{"compound": "Mg3YScCo2", "space_group": "C2/m", "method": "SevenNet-l3i5 (machine-learned potential)", "volume [Å³/atom]": 20.7}
{"compound": "Tl3SeF", "space_group": "P2_1/m, #11", "method": "r2SCAN", "volume [Å³/atom]": 29.0}
{"compound": "ZnCd5Se3Te2S", "space_group": "Pm, #6", "method": "PBEsol", "volume [Å³/atom]": 28.5}
{"compound": "Ba2SrCaSe3S", "space_group": "P1, #1", "method": "PET-MAD-S 1.6 (machine-learned potential)", "volume [Å³/atom]": 31.5}
{"compound": "AgAl4", "space_group": "I4/mmm, #139", "method": "r2SCAN", "volume [Å³/atom]": 16.1}
{"compound": "ScWO4", "space_group": "Cmmm", "method": "PET-OMat-S (machine-learned potential)", "remark": "doubtful: it relaxed to a cell whose proportions differ from the given one's by over 8%", "volume [Å³/atom]": 12.2}
{"compound": "Cr2Co", "space_group": "I4/mmm, #139", "method": "MACE-MPA-0 (machine-learned potential)", "volume [Å³/atom]": 11.0}
{"compound": "HfZr2Zn3", "space_group": "P4/mmm, #123", "method": "r2SCAN", "volume [Å³/atom]": 18.1}
{"compound": "Ti2NbGe2", "space_group": "P4/mbm", "method": "r²SCAN+D3(BJ)", "volume [Å³/atom]": 15.9}
{"compound": "Ca4Cu3NiSi8", "space_group": "C2/m, #12", "method": "HISS", "volume [Å³/atom]": 18.1}
{"compound": "AuSn4Sb", "space_group": "C2/c, #15", "method": "PBEsol", "volume [Å³/atom]": 25.6}
{"compound": "rock salt BaO", "space_group": "Fm-3m, #225", "method": "LDA", "volume [Å³/atom]": 20.1}